Calculated properties

hydrogenated amorphous silicon nitride (SiN:H) with 20% H (modelled as Si44N62H26), one He atom, at one cell's lowest site, centred 2.98 Å from the nearest atom of the undisturbed glass, closest contact He to H 2.98 Å, at rest by r2SCAN+rVV10 (remark: the glass is a bond-switching model) => Bader atomic charge Q(He) -0.01 e, maximum host-atom displacement 0.02 angstrom, glass deformation energy E_def 0.00 eV
amorphous InGaZnO4, one He atom, at one cell's lowest site, centred 1.87 Å from the nearest atom of the undisturbed glass, closest contact He to O 2.38 Å, at rest by r2SCAN+rVV10 (remark: a learned potential made the glass; bonds of the glass change) => Bader atomic charge Q(He) -0.03 e, maximum host-atom displacement 0.91 angstrom, glass deformation energy E_def 0.21 eV
amorphous SiO2 of low density, one He atom, at one cell's lowest site, centred 3.11 Å from the nearest atom of the undisturbed glass, closest contact He to O 3.12 Å, at rest by r2SCAN+rVV10 (remark: the glass is a bond-switching model) => Bader atomic charge Q(He) -0.01 e, maximum host-atom displacement 0.01 angstrom, glass deformation energy E_def 0.00 eV
cubic carbon (C) (Fd-3m), interstitial helium at a coherent (111) twin boundary, charge 0 by r²SCAN => Bader charge of He at the lowest-energy site in the fault -0.06 e, nearest-neighbour distance of He at the lowest-energy site in the fault 1.7 angstrom, Bader charge of He far from the fault -0.08 e, distance between He and its closest neighboring atom, far from the fault 1.6 angstrom, defect relaxation volume away from the fault, in the bulk-like region 4.3 Å3
cubic molybdenum (Mo) (Im-3m), bound vacancy–helium pair, He next to 14 Mo by r²SCAN => partial charge on helium from Bader analysis -0.12 e, volume of the He atom's Bader basin 5.4 Å3
Al3Sc (Pm-3m), He trapped at a vacancy of Sc, He next to 12 Al by r²SCAN => partial charge on helium from Bader analysis -0.09 e, volume of the He atom's Bader basin 6.4 Å3
amorphous HfAl2O5, one He atom, at one cell's lowest site, centred 2.28 Å from the nearest atom of the undisturbed glass, closest contact He to O 2.36 Å, at rest by r2SCAN+rVV10 (remark: a learned potential made the glass) => Bader atomic charge Q(He) -0.03 e, maximum host-atom displacement 0.08 angstrom, glass deformation energy E_def 0.02 eV
B- and P-doped silica glass with B:P:Si = 3:2:14 (simulated as Si₂₈B₆P₄O₇₅), one He atom, at one cell's bottleneck, in a ring of 7 Si, 1 B, 3 P and 11 O atoms, centred 2.42 Å from the nearest atom of the undisturbed glass, closest contact He to O 2.48 Å, at the transition state by r2SCAN+rVV10 (remark: the glass is a bond-switching model) => Bader atomic charge Q(He) -0.01 e, maximum host-atom displacement 0.19 angstrom, glass deformation energy E_def 0.02 eV
organosilicate glass (SiCOH) with CH2 as a quarter of its bridges (modelled as Si32C16O48H32), one He atom, at one cell's bottleneck, centred 1.88 Å from the nearest atom of the undisturbed glass, closest contact He to H 2.03 Å, at the transition state by r2SCAN+rVV10 (remark: the glass is a bond-switching model) => Bader atomic charge Q(He) -0.01 e, maximum host-atom displacement 0.22 angstrom, glass deformation energy E_def 0.01 eV
amorphous GeS2, one He atom, at one cell's bottleneck, centred 2.38 Å from the nearest atom of the undisturbed glass, closest contact He to S 2.63 Å, at the transition state by r2SCAN+rVV10 (remark: a learned potential made the glass; a lower path may be missing) => Bader atomic charge Q(He) -0.03 e, maximum host-atom displacement 0.36 angstrom, glass deformation energy E_def 0.08 eV
ZrO₂ with an amorphous structure, one He atom, at one cell's lowest site, centred 2.43 Å from the nearest atom of the undisturbed glass, closest contact He to Zr 2.48 Å, at rest by r2SCAN+rVV10 (remark: a learned potential made the glass) => Bader atomic charge Q(He) -0.03 e, maximum host-atom displacement 0.08 angstrom, glass deformation energy E_def 0.01 eV
cubic ruthenium monoaluminide (RuAl) (Pm-3m), Heᵢ diffusion, at the highest saddle for diffusion in three dimensions, He next to 1 Ru and 2 Al by r²SCAN => partial charge on helium from Bader analysis -0.19 e, volume of the He atom's Bader basin 3.7 Å3
FSG dielectric (SiOF) with [F] = 7 at.% (Si₃₆F₈O₆₈), one He atom, at one cell's bottleneck, in a ring of 11 Si and 11 O atoms, centred 2.21 Å from the nearest atom of the undisturbed glass, closest contact He to O 2.42 Å, at the transition state by r2SCAN+rVV10 (remark: the glass is a bond-switching model) => Bader atomic charge Q(He) -0.01 e, maximum host-atom displacement 0.23 angstrom, glass deformation energy E_def 0.04 eV
Si₃₆O₇₅H₆ model of amorphous SiO₂ with a 1:6 OH-to-Si ratio, one He atom, at one cell's bottleneck, in a ring of 7 Si and 7 O atoms, centred 1.98 Å from the nearest atom of the undisturbed glass, closest contact He to H 2.07 Å, at the transition state by r2SCAN+rVV10 (remark: the glass is a bond-switching model) => Bader atomic charge Q(He) -0.02 e, maximum host-atom displacement 0.16 angstrom, glass deformation energy E_def 0.05 eV
Ta₂O₅ with an amorphous structure, one He atom, at one cell's bottleneck, in a ring of 5 Ta and 5 O atoms, centred 1.84 Å from the nearest atom of the undisturbed glass, closest contact He to O 2.37 Å, at the transition state by r2SCAN+rVV10 (remark: a learned potential made the glass) => Bader atomic charge Q(He) -0.03 e, maximum host-atom displacement 0.53 angstrom, glass deformation energy E_def 0.11 eV
amorphous Si4O5N2, one He atom, at one cell's lowest site, centred 2.82 Å from the nearest atom of the undisturbed glass, closest contact He to O 2.83 Å, at rest by r2SCAN+rVV10 (remark: a learned potential made the glass) => Bader atomic charge Q(He) -0.01 e, maximum host-atom displacement 0.01 angstrom, glass deformation energy E_def 0.00 eV
amorphous Zr2Al2O7, one He atom, at one cell's bottleneck, in a ring of 2 Al, 2 Zr and 4 O atoms, centred 1.61 Å from the nearest atom of the undisturbed glass, closest contact He to O 2.04 Å, at the transition state by r2SCAN+rVV10 (remark: a learned potential made the glass; bonds of the glass change) => Bader atomic charge Q(He) -0.06 e, maximum host-atom displacement 0.86 angstrom, glass deformation energy E_def 0.60 eV, strain energy remaining after removal of the gas 0.16 eV
ZrSiO₄ with an amorphous structure, one He atom, at one cell's lowest site, centred 2.53 Å from the nearest atom of the undisturbed glass, closest contact He to O 2.56 Å, at rest by r2SCAN+rVV10 (remark: a learned potential made the glass) => Bader atomic charge Q(He) -0.02 e, maximum host-atom displacement 0.04 angstrom, glass deformation energy E_def 0.00 eV
Al₂O₃ with an amorphous structure, one He atom, at one cell's bottleneck, in a ring of 4 Al and 4 O atoms, centred 1.82 Å from the nearest atom of the undisturbed glass, closest contact He to O 1.96 Å, at the transition state by r2SCAN+rVV10 (remark: a learned potential made the glass) => Bader atomic charge Q(He) -0.06 e, maximum host-atom displacement 0.20 angstrom, glass deformation energy E_def 0.32 eV
cubic platinum (Pt) (Fm-3m), interstitial helium at an intrinsic stacking fault on the (111) plane by r²SCAN => Bader charge of He at the lowest-energy site in the fault -0.06 e, nearest-neighbour distance of He at the lowest-energy site in the fault 1.825 angstrom, Bader charge of He far from the fault -0.06 e, distance between He and its closest neighboring atom, far from the fault 1.824 angstrom, defect relaxation volume away from the fault, in the bulk-like region 10.2 Å3
porous organosilicate glass (SiCOH) with two methyl groups to three Si (modelled as Si27C18O45H54), one He atom, at one cell's bottleneck, centred 2.95 Å from the nearest atom of the undisturbed glass, closest contact He to H 2.96 Å, at the transition state by r2SCAN+rVV10 (remark: the glass is a bond-switching model) => Bader atomic charge Q(He) 0.00 e, maximum host-atom displacement 0.08 angstrom, glass deformation energy E_def 0.00 eV
SiC (P63mc), interstitial He at the quadruple Shockley stacking fault (4,4) on (0001), 4H polytype, Zhdanov numbers counted towards the Si face, charge 0 by r2SCAN (VASP) => QTAIM charge q(He) on the minimum-energy site in or adjoining the fault -0.1 e, minimum He–Si separation for the most stable site at or adjacent to the fault 2.010 angstrom, Bader charge of He far from the fault -0.1 e, smallest helium–silicon separation well away from the fault 2.011 angstrom, defect relaxation volume away from the fault, in the bulk-like region 3.4 Å3
hexagonal rhenium (Re) (P6₃/mmc), He interstitial at the (0001) I2 stacking fault by r²SCAN => Bader charge of He at the lowest-energy site in the fault -0.12 e, nearest-neighbour distance of He at the lowest-energy site in the fault 1.998 angstrom, Bader charge of He far from the fault -0.14 e, distance between He and its closest neighboring atom, far from the fault 1.811 angstrom, defect relaxation volume away from the fault, in the bulk-like region 5.5 Å3
Al₂SiO₅ with an amorphous structure, one He atom, at one cell's lowest site, centred 2.5 Å from the nearest atom of the undisturbed glass, closest contact He to O 2.65 Å, at rest by r2SCAN+rVV10 (remark: a learned potential made the glass; bonds of the glass change; counted from a lower form of the glass) => Bader atomic charge Q(He) -0.02 e, maximum host-atom displacement 0.65 angstrom, glass deformation energy E_def 0.01 eV
AlN with an amorphous structure, one He atom, at one cell's lowest site, centred 2.29 Å from the nearest atom of the undisturbed glass, closest contact He to Al 2.34 Å, at rest by r2SCAN+rVV10 (remark: a learned potential made the glass) => Bader atomic charge Q(He) -0.06 e, maximum host-atom displacement 0.08 angstrom, glass deformation energy E_def 0.03 eV
ZnSe (F-43m), interstitial He at the coherent twin boundary on (111), a rotation twin, charge 0 by r²SCAN => Bader charge of He at the lowest-energy site in the fault -0.06 e, nearest-neighbour distance of He at the lowest-energy site in the fault 2.591 angstrom, Bader charge of He far from the fault -0.06 e, distance between He and its closest neighboring atom, far from the fault 2.509 angstrom, defect relaxation volume away from the fault, in the bulk-like region 4.4 Å3
cubic zinc telluride (ZnTe) (F-43m), interstitial helium at a coherent (111) twin boundary, a rotation twin, charge 0 by r²SCAN => Bader charge of He at the lowest-energy site in the fault -0.06 e, nearest-neighbour distance of He at the lowest-energy site in the fault 2.774 angstrom, Bader charge of He far from the fault -0.06 e, distance between He and its closest neighboring atom, far from the fault 2.691 angstrom, defect relaxation volume away from the fault, in the bulk-like region 4.5 Å3
amorphous SiC:H with a hydrogen content of 42 at.% (simulation cell Si₄₀C₄₄H₆₀), one He atom, at one cell's lowest site, centred 2.37 Å from the nearest atom of the undisturbed glass, closest contact He to H 2.40 Å, at rest by r2SCAN+rVV10 (remark: the glass is a bond-switching model) => Bader atomic charge Q(He) -0.01 e, maximum host-atom displacement 0.04 angstrom, glass deformation energy E_def 0.00 eV
TiO₂ with an amorphous structure, one He atom, at one cell's bottleneck, centred 1.77 Å from the nearest atom of the undisturbed glass, closest contact He to O 2.03 Å, at the transition state by r2SCAN+rVV10 (remark: a learned potential made the glass; what the saddle joins is unconfirmed; the barrier is only a lower bound for its path) => Bader atomic charge Q(He) -0.04 e, maximum host-atom displacement 0.31 angstrom, glass deformation energy E_def 0.33 eV
orthorhombic titanium disilicide (TiSi₂) (Fddd), He interstitial, most stable site, He next to 1 Ti and 2 Si, host Si displaced off the lattice sites by r²SCAN => partial charge on helium from Bader analysis -0.13 e, volume of the He atom's Bader basin 4.3 Å3
Si₃N₄ with an amorphous structure, one He atom, at one cell's bottleneck, in a ring of 4 Si and 4 N atoms, centred 1.85 Å from the nearest atom of the undisturbed glass, closest contact He to N 2.02 Å, at the transition state by r2SCAN+rVV10 (remark: a learned potential made the glass) => Bader atomic charge Q(He) -0.08 e, maximum host-atom displacement 0.18 angstrom, glass deformation energy E_def 0.28 eV
cubic titanium(III) nitride (TiN) (Fm-3m), Heᵢ diffusion, at the highest saddle for diffusion in three dimensions, He next to 2 Ti and 2 N by r²SCAN => partial charge on helium from Bader analysis -0.09 e, volume of the He atom's Bader basin 3.3 Å3